With transition-state theory on HSE06-D3(BJ)//r2SCAN+rVV10, we obtain for the reaction acetone → C3H5O* + H* (as an enolate) on amorphous HfO2 surface with an OH density of 6.7 nm⁻² (1.19 nm² cell, gas at 10 Pa) (remark: r2SCAN+rVV10 missed its lab check on sticking probabilities; a by-product's leaving isn't counted; one patch of a glass that a learned potential made; the product can fall back, so it assumes a further step that takes 1 s; with estimated vibrations) a log10 of the net turnover frequency in s⁻¹ at 150 °C, neglecting competing reactions of -8.3, a log10 of the net turnover frequency in s⁻¹ at 250 °C, neglecting competing reactions of -9.6, a log10 of the net turnover frequency in s⁻¹ at 350 °C, neglecting competing reactions of -10.5 and a log10 of the net turnover frequency in s⁻¹ at 450 °C, neglecting competing reactions of -11.2.
With r2SCAN+rVV10, we obtain for the reaction Ru(acac)3 → Ru(acac)2* + acac* (Ru(acac)3 = tris(acetylacetonato)ruthenium) on clean cobalt (0001) surface (1.47 nm² cell) (remark: not checked against measurements) a ΔEr for forming the adsorbed products from the non-interacting reactants, with the surface annealed of -3.50 eV.
With r2SCAN+rVV10, we obtain for bis(ethylcyclopentadienyl)ruthenium adsorbed on a full inhibitor layer of phenol (bound by phenol + OH* → C6H5O* + H2O; 4.1 per nm²), less one molecule per cell, on amorphous SiO2 surface with an OH density of 4.1 nm⁻² (1.45 nm² cell) (remark: not checked against measurements; one patch of a glass that a learned potential made; the slab has a lower form) an adsorption energy for molecular (undissociated) adsorption, negative if favorable of -0.91 eV.
With transition-state theory on HSE06-D3(BJ)//r2SCAN+rVV10, we obtain for H2O adsorbed on a full inhibitor layer of 3-hexyne (bound by hexyne + H* → C6H11*; 2.7 per nm²) on native oxide of molybdenum, modeled as amorphous MoO3 with 4.1 OH per nm² (1.46 nm² cell) (remark: r2SCAN+rVV10 missed its lab check on layers' densities and losses; one patch of a glass that a learned potential made) an activation energy for molecular desorption from the Arrhenius equation at 250 °C of 0.64 eV, a lg(k_des/s⁻¹), molecular desorption, T = 150 °C of 8.9, a lg(k_des/s⁻¹), molecular desorption, T = 250 °C of 10.4, a lg(k_des/s⁻¹), molecular desorption, T = 350 °C of 11.4 and a lg(k_des/s⁻¹), molecular desorption, T = 450 °C of 12.1.
Calculations on the reaction Ru(dmbd)(CO)3 → Ru(dmbd)(CO)2* + CO (Ru(dmbd)(CO)3 = tricarbonyl(2,3-dimethylbutadiene)ruthenium) on β-Si3N4(0001) terminated with 6.0 Cl/nm² and 6.0 NH/nm² (1.50 nm² cell) with r2SCAN+rVV10 (remark: not checked against measurements) yield a final-state energy with products adsorbed, relative to reactants at infinite separation of 1.06 eV, a ΔEr for non-interacting reactants going to non-interacting products of 1.20 eV and a reaction energy for desorption of the gaseous product of 0.14 eV.
With transition-state theory on optB88-vdW//r2SCAN+rVV10, we obtain for the reaction GaCl3 → GaCl2* + Cl* at a full inhibitor layer of butanethiol (bound by BuSH → C4H9S* + ½ H2; 5.6 per nm²) on bare TiN(100) surface (1.78 nm² cell, gas at 10 Pa) (remark: not checked against measurements; from a constrained structure, not a true saddle; other bonds change too; the inhibitors move aside, over an unknown barrier; the product can fall back, so it assumes a further step that takes 1 s; the reference layer relaxed to a lower form; the top may be a constrained point on the way into the layer; with estimated vibrations) a log10 of the net turnover frequency in s⁻¹ at 150 °C, neglecting competing reactions of -19.2, a log10 of the net turnover frequency in s⁻¹ at 250 °C, neglecting competing reactions of -18.0 and a log10 of the net turnover frequency in s⁻¹ at 350 °C, neglecting competing reactions of -17.1.
Calculations on the reaction O-H* + Ru(EtCp)2 → O-Ru(EtCp)* + EtCpH (Ru(EtCp)2 = bis(ethylcyclopentadienyl)ruthenium) at a full inhibitor layer of (dimethylamino)trimethylsilane (bound by SiMe3(NMe2) + H* → SiC3H9* + C2H7N; 2.5 per nm²), less one molecule per cell, on a-Si2N2O (NH2: 1.7 nm⁻², OH: 3.4 nm⁻², NH: 3.4 nm⁻²) (1.18 nm² cell) with optB88-vdW//r2SCAN+rVV10 (remark: not checked against measurements; its edge-sharing tetrahedra may be unusually reactive; one patch of a glass that a learned potential made; the slab has a lower form) yield a transition-state energy relative to the separated reactants of 1.58 eV, a reaction barrier from the adsorbed state of 2.56 eV, a ΔETS, inhibited minus uninhibited surface, each at its best site of 0.74 eV, a final-state energy with products adsorbed, relative to reactants at infinite separation of 1.03 eV and a ΔEr for non-interacting reactants going to non-interacting products of 1.80 eV.
With transition-state theory on r2SCAN+rVV10, we obtain for the reaction [C6H17N2Si]* + Ru(PhEt)(Et-chd) → [C6H17N2Si]Ru(PhEt)* + Et-chd (Ru(PhEt)(Et-chd) = (1-ethyl-1,4-cyclohexadiene)(ethylbenzene)ruthenium) at a full inhibitor layer of bis(dimethylamino)dimethylsilane (bound by SiMe2(NMe2)2 → SiC6H17N2* + ½ H2; 1.9 per nm²) on clean ruthenium (0001) surface (1.57 nm² cell, gas at 10 Pa) (remark: not checked against measurements; the separated products may be too high; with estimated vibrations) a log10 of the product desorption prefactor in s⁻¹ (250 °C) of 17.5 and a lg(k_des/s⁻¹) for gaseous product desorption, T = 250 °C of 9.1.
With r2SCAN+rVV10, we obtain for (2,4-dimethylpentadienyl)(ethylcyclopentadienyl)ruthenium adsorbed on a full inhibitor layer of aniline (bound by aniline → C6H6N* + ½ H2; 5.4 per nm²) on clean copper (111) surface (1.48 nm² cell) (remark: not checked against measurements) an adsorption energy for molecular (undissociated) adsorption, negative if favorable of -0.52 eV.
With r2SCAN+rVV10, we obtain for the reaction Ru(dmpd)* + H2 → RuH* + Hdmpd on Cu2O(100) with 5.6 bridging OH per nm² (a model of copper's native oxide), carrying the product of O-H* + Ru(dmpd)2 → O-Ru(dmpd)* + Hdmpd (1.43 nm² cell) (remark: not checked against measurements; a bond of the adsorbed molecule is much longer than in the gas; a spin crossing wasn't calculated; the precursor's own reaction is doubtful; the reference surface relaxed to a lower form) a reaction barrier from the adsorbed state of 0.16 eV.
Calculations on the reaction C5H13O2Si* + H2 → C5H14O2Si + H* at a full inhibitor layer of trimethoxy(propyl)silane (bound by Si(nPr)(OMe)3 + H* → SiC5H13O2* + CH4O; 2.0 per nm²) on amorphous WO3 with an OH density of 4.1 nm⁻², as a model of native W oxide (1.46 nm² cell, gas at 10 Pa) with transition-state theory on optB88-vdW//r2SCAN+rVV10 (remark: r2SCAN+rVV10 missed its lab check on layers' densities and losses; one patch of a glass that a learned potential made; the saddle covers only part of the step; with estimated vibrations) yield a common logarithm of the forward reaction rate coefficient (per second, from the adsorbed state) at 250 °C of -14.2.
Calculations on the reaction MoF6 → MoF5* + F* on hydroxylated hexagonal La2O3(0001), with 10.0 OH per nm² (1.20 nm² cell, gas at 10 Pa) with transition-state theory on rev-vdW-DF2//r2SCAN+rVV10 (remark: this method missed its lab check on sticking probabilities; other bonds change too; the slab has a lower form; the surface has many forms, and lower ones may exist) yield a log10 of the reverse rate constant in s⁻¹ at 250 °C of 4.8.